amorphous MoO3 with 4.1 OH per nm² (a model of molybdenum's native oxide) versus amorphous HfO2 with 6.7 OH per nm², initial uptake of MoO2Cl2 after the inhibitor 3-hexyne (100 Pa; a full layer wherever it stays), precursor at 10 Pa by transition-state theory on optB88-vdW//r2SCAN+rVV10 (no better than guessing on published processes) (remark: r2SCAN+rVV10 missed its lab check on sticking probabilities; first steps on ideal surfaces, not a film's selectivity; one patch of a glass that a learned potential made; this approach missed its lab check on selectivity; uptake on oxidised Mo is rough) => base-10 logarithm of the oxidized-Mo-to-HfO2 uptake rate ratio at 250 °C -5.9